First-principles data

r²SCAN run on Mg2Ca2AsS2Cl (Imm2) finished: formation energy = -1.77 eV/atom
optPBE-vdW run on NbTaAsSb (Imm2) finished: volume = 19.9 Å³/atom
HSE06 run on IrIn2 (P-62m) finished: formation energy = -0.20 eV/atom
r²SCAN run on Pb3PtSr (I4mm), at a pressure of 5 GPa finished: density of states within about 0.2 eV of the Fermi level = 0.313 states/eV per atom
r²SCAN run on GaCuZr (P-6m2) finished: formation energy = -0.52 eV/atom
HSE06 run on In6CuCo2Pd3 (R-3) finished: theoretical band gap = 0.00 eV
HSE06 run on AuAlS2 (I4/mcm), on the lattice of InAlS2 finished: lowest optical phonon at the zone centre (negative if imaginary) = -171.5 cm⁻¹
r²SCAN run on Al7Cu2 (P-31m), keeping the Ag2Al7 lattice (remark: doubtful) finished: resistivity at 300 K = 7.9 μΩ cm
HSE06 run on Ti2TaAl (Fm-3m) finished: density of states within about 0.2 eV of the Fermi level = 0.800 states/eV per atom, mean Fermi velocity = 4.137 10⁵ m/s
r²SCAN+rVV10 run on TiSTe (C2/m) finished: theoretical band gap = 0.00 eV
OFR2 run on Zr4CSb2P (P-3m1) finished: formation energy = -1.02 eV/atom
PBEsol run on CdPb3Se3Te (R3m) finished: volume = 27.9 Å³/atom